Simulation summary

| formula | system | theory | remark | metastable (+6/+7) thermodynamic transition level above the valence band edge [eV] |
|---|---|---|---|---|
| m-HfO<sub>2</sub> | substitutional C impurity at the O site adjacent to a Li interstitial defect | r²SCAN | the host may rearrange around C_O–Li_i(+7); C_O–Li_i(+7) may not be converged | 1.81 |